Computed values

crystal & space group & system & method & remark & result \\
\hline
Ga$_{4}$Al$_{4}$N$_{5}$P$_{3}$ & Pm & [001] axis strained uniaxially by -2.25% & MACE-MPA-0 (machine-learned potential) & - & elastic strain energy 3.629 meV per atom; uniaxial stress (tension positive) -3.656 GPa \\
ordered Hf$_{0.5}$Zr$_{0.5}$Se$_{2}$ & C2/m & [010]–[001] shear strain: +4.5% & PET-OMat-S+D3(BJ) (machine-learned potential) & - & elastic strain energy 6.961 meV per atom; shear component of the stress tensor 2.038 GPa \\
Pt$_{5}$Ni$_{3}$Ge$_{2}$Si$_{6}$ & Pm & [100] axis strained uniaxially by -2.4% & PET-OMat-S (machine-learned potential) & - & elastic strain energy 3.124 meV per atom; uniaxial stress (tension positive) -3.041 GPa \\
ScBiAl$_{2}$O$_{6}$ & R3 & [1-100] axis strained uniaxially by -1.6% & PET-MAD-S 1.6+D3(BJ) (machine-learned potential) & - & elastic strain energy 2.417 meV per atom; uniaxial stress (tension positive) -4.807 GPa \\
CoZnO$_{2}$ & P3m1 & ε$_{biax}$ = +1.2% in the (0001) plane & rigid-ion Morse (force field) & - & elastic strain energy 1.649 meV per atom; mean in-plane stress σ$_{∥}$ (positive = tensile) 1.833 GPa \\
Th$_{2}$CeO$_{6}$ & Immm & +1.6% strain along the [001] axis, no transverse cell relaxation & DFT (PBEsol) & - & elastic strain energy 3.363 meV per atom; uniaxial stress (tension positive) 4.719 GPa \\
W$_{2}$MoTe$_{2}$SSe$_{3}$ & - & sheet, +1.5% in-plane biaxial strain & DFT (PBE) & - & elastic strain energy 5.565 meV per atom; avg. in-plane σ$_{2D}$ (tension > 0) 1.839 N/m \\
Ti2W2Cu & Cm & -1% uniaxial strain along [010] & EAM (force field) & doubtful: it relaxed to a cell whose proportions differ from the given one's by over 8% & elastic strain energy 0.845 meV per atom; uniaxial stress (tension positive) -1.682 GPa \\
h-BN & P63/mmc & -0.75% biaxial strain in the (0001) plane & r2SCAN+rVV10 & - & elastic strain energy 3.774 meV per atom; mean in-plane stress σ$_{∥}$ (positive = tensile) -8.811 GPa \\
ordered PbS$_{0.25}$Se$_{0.75}$ & P4/mmm & [001] axis strained uniaxially by -3% & GFN1-xTB (tight binding) & - & elastic strain energy 22.48 meV per atom; uniaxial stress (tension positive) -10.04 GPa \\
MgBi & P-6m2 & ε$_{biax}$ = +2% in the (0001) plane & DFT (PBEsol) & doubtful & elastic strain energy 3.209 meV per atom \\
In$_{3}$Ga$_{3}$PAs$_{5}$ & Pmm2 & [001] axis strained uniaxially by +0.75% & r2SCAN meta-GGA & - & elastic strain energy 0.290 meV per atom; uniaxial stress (tension positive) 0.531 GPa \\
YLuO$_{3}$ & P3m1 & +2.4% strain along the [0001] axis, no transverse cell relaxation & r2SCAN meta-GGA & - & elastic strain energy 4.072 meV per atom; uniaxial stress (tension positive) 4.408 GPa \\
Cu$_{8}$O$_{2}$SeS & F-43m & ε$_{biax}$ = -1% in the (001) plane & PET-OMat-S (machine-learned potential) & - & elastic strain energy -0.386 meV per atom; mean in-plane stress σ$_{∥}$ (positive = tensile) 0.213 GPa \\
V6GaGe & Pm-3 & +2% biaxial strain in the (001) plane, other dimensions held & MACE-MPA-0 (machine-learned potential) & - & elastic strain energy 8.657 meV per atom; mean in-plane stress σ$_{∥}$ (positive = tensile) 5.174 GPa \\
GeSi$_{2}$O$_{6}$ & C222 & [001] axis strained uniaxially by -1.5% & DFT-LDA & - & elastic strain energy 0.770 meV per atom; uniaxial stress (tension positive) -1.053 GPa \\
famatinite-type Ga$_{0.75}$Al$_{0.25}$As & - & [100] axis strained uniaxially by +3% & GFN1-xTB (tight binding) & - & elastic strain energy 3.602 meV per atom; uniaxial stress (tension positive) 1.685 GPa \\
TiZr$_{2}$TaSe$_{8}$ & C2/m & ε$_{biax}$ = +1.5% in the (100) plane & PBE+D3(BJ) & - & elastic strain energy 3.722 meV per atom; mean in-plane stress σ$_{∥}$ (positive = tensile) 1.819 GPa \\
MnFe$_{4}$ & I4/mmm & ε$_{biax}$ = -2% in the (001) plane & MEAM (force field) & - & elastic strain energy 4.151 meV per atom; mean in-plane stress σ$_{∥}$ (positive = tensile) -3.026 GPa \\
Tl$_{3}$SbS$_{3}$ & R3m & [11-20] axis strained uniaxially by +1.5% & DFT (PBEsol) & - & elastic strain energy 0.528 meV per atom; uniaxial stress (tension positive) 0.407 GPa \\
GeSi$_{11}$ & Pmm2 & [010] axis strained uniaxially by +3% & Tersoff (force field) & - & elastic strain energy 7.884 meV per atom; uniaxial stress (tension positive) 4.185 GPa \\
GeSi$_{8}$C & Imm2 & [010]–[100] shear strain: +2.25% & DFT (PBE) & - & elastic strain energy 1.398 meV per atom; shear component of the stress tensor 1.105 GPa \\
PdZnAl$_{6}$ & Pmmm & [100] axis strained uniaxially by -2% & PET-MAD-S 1.6 (machine-learned potential) & - & elastic strain energy 1.842 meV per atom; uniaxial stress (tension positive) -2.033 GPa \\
PHF$_{2}$ & P2$_{1}$2$_{1}$2$_{1}$ & ε$_{biax}$ = -2.25% in the (001) plane & vdW-DF-cx & - & elastic strain energy 1.656 meV per atom; mean in-plane stress σ$_{∥}$ (positive = tensile) -1.030 GPa \\